DFT results

According to r2SCAN+rVV10, TiO2(101) (I41/amd) with a cubic KMgF3(100) overlayer, coincidence cell 2 has a work of separation of 0.716 J/m², a d_min (film–substrate) of 1.96 Å and an interface dipole of -0.939 eV.
At the r2SCAN+rVV10 level, hexagonal HfB2(11-20) with a fcc Al(100) overlayer, coincidence cell 4 shows a work of separation of 3.32 J/m², a d_min (film–substrate) of 2.23 Å and a junction contact potential of -0.211 eV.
According to r2SCAN+rVV10, orthorhombic Pd3B(001) with a rutile IrO2(100) overlayer has a work of separation of 2.69 J/m², a d_min (film–substrate) of 1.35 Å and a junction contact potential of 1.12 eV.
At the r2SCAN+rVV10 level, fcc Cu(100) with a bcc W(100) overlayer, coincidence cell 4 shows a work of separation of 4.11 J/m², a d_min (film–substrate) of 2.45 Å and a junction contact potential of -0.473 eV.